Calculated properties

| compound | symmetry | system | theory | remark | result |
|---|---|---|---|---|---|
| Ru3Pt | Pmm2, orthorhombic | Zn-on-Pt substitution, 25% Zn-doped | rev-vdW-DF2 | - | DOS near E_F (about ±0.4 eV) 1.034 states/eV per atom |
| NbWS3Se | P3m1 | Br substituting for S (site 3 of 3), 16.7% Br | LDA | - | DOS near E_F (about ±0.4 eV) 0.522 states/eV per atom |
| TaNbTe4Se4 | P2, monoclinic | - | r²SCAN | - | DOS near E_F (about ±0.4 eV) 0.281 states/eV per atom; E_mix (ref. TaNbTe8 and TaNbSe8, both P422) -5.581 meV per atom |
| TaSi2 | P3112, trigonal | Zr-on-Ta substitution, 1/9 substitution | r²SCAN | - | DOS near E_F (about ±0.4 eV) 0.268 states/eV per atom |
| Hf2CSn MAX phase | P63/mmc, hexagonal | In-on-Sn substitution, 1/8 substitution | r²SCAN | - | DOS near E_F (about ±0.4 eV) 0.318 states/eV per atom |
| Pt3PdSi4 | Pm | Fe substituting for Pt (site 2 of 3), 1 in 12 | r²SCAN | - | DOS near E_F (about ±0.4 eV) 0.235 states/eV per atom |
| AgAl6 | C2/m, monoclinic | neutral vacant Al site (next to 3 Ag and 9 Al), 28-atom supercell | GGA-PBEsol | - | DOS near E_F (about ±0.4 eV) 0.424 states/eV per atom |
| Ta2SiGe | Imm2 | neutral Ta vacancy, 32-atom cell | vdW-DF-C09 | - | DOS near E_F (about ±0.4 eV) 0.492 states/eV per atom |
| Sr3CdFe2O6 | C2/m, monoclinic | - | r²SCAN | - | DOS near E_F (about ±0.4 eV) 0.158 states/eV per atom; spin polarisation of the electronic states near the Fermi level -17.54 %; largest atomic spin magnetic moment 3.466 μB |
| MoH | P42/mmc | - | GGA-PBE | - | DOS near E_F (about ±0.4 eV) 0.573 states/eV per atom |
| LaRhGe3 | Fmm2, orthorhombic | neutral vacant Ge site (4-fold site), 25-atom supercell, +1.2% in-plane biaxial strain, (110)-oriented in the ordered crystal's frame | GGA-PBEsol | - | DOS near E_F (about ±0.4 eV) 0.412 states/eV per atom |
| BaPtP | P213, cubic | K-on-Ba substitution, 25% K-doped | GGA-PBEsol | doubtful: the average over energy may be far from the value at the Fermi level itself, and can even change the other way | DOS near E_F (about ±0.4 eV) 0.382 states/eV per atom |
| CuZn | R-3m | - | AM05 | doubtful | DOS near E_F (about ±0.4 eV) 0.248 states/eV per atom |
| Ti3AlC2 | P63/mmc | Nb substituting for Ti (3-fold site), 5.56% Nb | GGA-PBEsol | - | DOS near E_F (about ±0.4 eV) 0.327 states/eV per atom |
| TiS2 | P-3m1, trigonal | neutral vacant Ti site, 27-atom supercell | r²SCAN+rVV10 | - | DOS near E_F (about ±0.4 eV) 0.343 states/eV per atom |
| TaWTe4 | P-6m2, hexagonal | biaxially strained by -3% in the (0001) plane | r²SCAN | doubtful | DOS near E_F (about ±0.4 eV) 0.471 states/eV per atom |
| YRh2Si2 | I4/mmm, tetragonal | Au-on-Rh substitution, 1/10 substitution | GGA-PBEsol | - | DOS near E_F (about ±0.4 eV) 0.461 states/eV per atom |
| Ti2Nb2CN3 | I4/mmm, tetragonal | - | GGA-PBEsol | - | DOS near E_F (about ±0.4 eV) 0.404 states/eV per atom |
| NbN | P-62m, hexagonal | - | RPBE | doubtful | DOS near E_F (about ±0.4 eV) 0.147 states/eV per atom |
| TaZrTi2Si4 | Pm, monoclinic | - | GGA-PBEsol | - | DOS near E_F (about ±0.4 eV) 0.416 states/eV per atom |
| NiAl3 | P-6m2, hexagonal | - | GGA-PBEsol | - | DOS near E_F (about ±0.4 eV) 0.436 states/eV per atom |
| HfZr | R-3m | - | WC | - | DOS near E_F (about ±0.4 eV) 1.512 states/eV per atom |
| ordered Ta0.5Nb0.5N | P-6m2, hexagonal | neutral interstitial B, 36-atom supercell | GGA-PBE | doubtful | DOS near E_F (about ±0.4 eV) 0.198 states/eV per atom |
| ordered Ta0.25Nb0.75S2 | P2/m, monoclinic | - | GFN1-xTB (tight binding) | - | DOS near E_F (about ±0.4 eV) 0.886 states/eV per atom |
| RuCuAl4 | P4/mmm | - | AM05 | - | DOS near E_F (about ±0.4 eV) 0.370 states/eV per atom |
| Mo6PtAl | Pm-3, cubic | neutral Al-on-Pt antisite defect, 32-atom supercell | GGA-PBEsol | - | DOS near E_F (about ±0.4 eV) 0.673 states/eV per atom |
| YB6 | Pm-3m, cubic | La-on-Y substitution, 1/4 substitution | r²SCAN | - | DOS near E_F (about ±0.4 eV) 0.119 states/eV per atom |
| MoV4Si3 | I4/mcm, tetragonal | - | revTPSS | - | DOS near E_F (about ±0.4 eV) 0.710 states/eV per atom |
| ZrTi3Si3Ge | Pm | under +2.4% of biaxial strain in the (001) plane (on the ordered crystal's own axes) | LDA | - | DOS near E_F (about ±0.4 eV) 0.440 states/eV per atom |
| Au2CuSn3 | R-3c, rhombohedral | - | vdW-DF-cx | - | DOS near E_F (about ±0.4 eV) 0.350 states/eV per atom |
| rock-salt TiC | Fm-3m | W substituting for Ti, 1 in 16 | GGA-PBEsol | - | DOS near E_F (about ±0.4 eV) 0.199 states/eV per atom |
| InGa6As2Sb5 | R3m, rhombohedral | Se-on-Sb substitution (site 2 of 5), 20% Se-doped | r²SCAN | - | DOS near E_F (about ±0.4 eV) 0.122 states/eV per atom |